DFT results

Crystal  Symmetry  Case  Functional  Remark  [ρ(B) − ρ(0)]/ρ(0) (orbital, B ⊥ J, mean of three axes, Bλ = 100 T nm) [%]  [ρ(B) − ρ(0)]/ρ(0) (orbital, B ⊥ J, mean of three axes, Bλ = 1000 T nm) [%]  Orbital contribution to the longitudinal magnetoresistance at Bλ = 100 T nm, averaged over x, y and z [%]  Orbital contribution to the longitudinal magnetoresistance at Bλ = 1000 T nm, averaged over x, y and z [%]
Cd1 Li2 Sn1  Fm-3m  relaxed using the r2SCAN functional  r2SCAN + spin-orbit coupling + Boltzmann transport with a constant mean free path  not checked against measurements; the lattice has imaginary phonons at 295 K in one or more functionals  0.92  30  0.47  9.8
La1 Os2 Si2  I4/mmm  relaxed using the r2SCAN functional  r2SCAN + Boltzmann transport with a constant mean free path  not checked against measurements  0.74  21  0.24  3.9
Si1 Sn3 Zr5  P6_3/mcm  relaxed using the r2SCAN functional  PBEsol + Boltzmann transport with a constant mean free path  not checked against measurements  4.0  79  2.0  26
Ni4 P2 Zr1  P4_2/mnm  relaxed using the r2SCAN functional  HSE06 + Boltzmann transport with a constant mean free path  not checked against measurements  1.9  45  0.64  9.9
Al2 Zr3  P4_2/mnm  relaxed using the r2SCAN functional  HSE06 + Boltzmann transport with a constant mean free path  not checked against measurements  3.4  58  1.7  21
titanium monoarsenide (TiAs)  P6_3/mmc  relaxed using the r2SCAN functional  r2SCAN + spin-orbit coupling + Boltzmann transport with a constant mean free path  not checked against measurements  2.8  67  1.3  18
Ru4 Sn6 Y1  I-42m  relaxed using the r2SCAN functional  LAK + Boltzmann transport with a constant mean free path  not checked against measurements  1.0  38  0.49  19
orthorhombic tungsten monoboride  -  crystal structure from r2SCAN, cell edges c, a, b in order of increasing length  HSE06 + Boltzmann transport with a constant mean free path  not checked against measurements  0.81  25  0.46  15
1T-titanium(IV) telluride  -  relaxed using the r2SCAN functional  HSE06 + Boltzmann transport with a constant mean free path  not checked against measurements; without dispersion, so weakly bound layers or chains may lie too far apart; the lattice has imaginary phonons at 295 K in one or more functionals  1.4  60  0.54  13
Cu1 P2 Y1  P4/nmm  relaxed using the r2SCAN functional  PBEsol + Boltzmann transport with a constant mean free path  not checked against measurements  1.1  42  0.26  2.3
Bi2 Co1 Hf6  P-62m  relaxed using the r2SCAN functional  HSE06 + Boltzmann transport with a constant mean free path  not checked against measurements  0.66  26  0.42  19
Ge3 Lu1 Ni1  Cmmm  crystal structure from r2SCAN, cell edges c, a, b in order of increasing length  r2SCAN + Boltzmann transport with a constant mean free path  not checked against measurements  2.4  63  0.87  15
Ca1 In2 Ni1  Cmcm  geometry optimized at the r²SCAN level, axis convention a < c < b  LAK + Boltzmann transport with a constant mean free path  not checked against measurements  2.2  49  0.72  17
Al2 Ca1 Si2  P-3m1  relaxed using the r2SCAN functional  HSE06 + Boltzmann transport with a constant mean free path  not checked against measurements; its Fermi surface is small, so slight doping could change this greatly  5.2  220  1.5  18
Ge1 Ni1 Ti1  Pnma  r2SCAN cell and atomic positions, with c > a > b  LAK + Boltzmann transport with a constant mean free path  not checked against measurements  3.3  120  0.73  12
AgAuZn2  Fm-3m  r2SCAN structure  PBEsol + Boltzmann transport with a constant mean free path  not checked against measurements  0.57  20  0.25  9.8
B1 Lu1 Ni4  P6/mmm  relaxed using the r2SCAN functional  HSE06 + Boltzmann transport with a constant mean free path  not checked against measurements  2.2  46  1.1  21
B2 Co1 W2  Immm  relaxed using the r2SCAN functional, a the shortest axis and c the longest  r2SCAN + Boltzmann transport with a constant mean free path  not checked against measurements  1.2  35  0.44  14
Ba1 Sb3  C2/m  r²SCAN geometry, cell setting with c < b < a  PBEsol + Boltzmann transport with a constant mean free path  not checked against measurements; without dispersion, so weakly bound layers or chains may lie too far apart  3.1  92  0.89  15
Ga1 Pd1 Y1  Pnma  r2SCAN cell and atomic positions, with c > a > b  PBEsol + Boltzmann transport with a constant mean free path  not checked against measurements  2.4  53  1.3  22
Al1 Pt2  Pmma  r2SCAN-relaxed structure, b < c < a  PBEsol + Boltzmann transport with a constant mean free path  not checked against measurements  3.2  97  1.1  16
BaSi2  P6/mmm  r2SCAN structure  PBEsol + Boltzmann transport with a constant mean free path  not checked against measurements; the lattice has imaginary phonons at 295 K in one or more functionals  1.4  51  0.95  31
KCu4Sb2  R-3m  r2SCAN structure  r2SCAN + spin-orbit coupling + Boltzmann transport with a constant mean free path  not checked against measurements  1.4  48  1.1  11
Pd1 Y1  Cmcm  geometry optimized at the r²SCAN level, axis convention a < c < b  r2SCAN + Boltzmann transport with a constant mean free path  not checked against measurements  0.60  23  0.30  12